First-principles data

| Compound | Space group | Method | Result |
|---|---|---|---|
| C₁₂H₁₂CuN₂O₆S | C2/c | r²SCAN+rVV10 | average QTAIM atomic volume of N 13.2 Å^3; average QTAIM atomic volume of H 4.6 Å^3; average QTAIM atomic volume of Cu 9.9 Å^3; average QTAIM atomic volume of C 10.1 Å^3; average QTAIM atomic volume of O 16.5 Å^3; average QTAIM atomic volume of S 3.7 Å^3 |
| Fe₂C₂N₃H₃F₅ | C2/c | r2SCAN meta-GGA | average QTAIM atomic volume of Fe 8.2 Å^3; average QTAIM atomic volume of C 8.4 Å^3; average QTAIM atomic volume of N 13.8 Å^3; average QTAIM atomic volume of H 4.1 Å^3; average QTAIM atomic volume of F 14.5 Å^3 |
| Cr₂GaBiS₆ | P2₁/m | r2SCAN meta-GGA | average QTAIM atomic volume of Bi 21.9 Å^3; average QTAIM atomic volume of Ga 12.5 Å^3; average QTAIM atomic volume of Cr 9.9 Å^3; average QTAIM atomic volume of S 25.1 Å^3 |
| C₄H₄N₄Cl₂ | P2₁/c | r²SCAN+rVV10 | average QTAIM atomic volume of C 6.6 Å^3; average QTAIM atomic volume of H 3.2 Å^3; average QTAIM atomic volume of N 15.8 Å^3; average QTAIM atomic volume of Cl 28.0 Å^3 |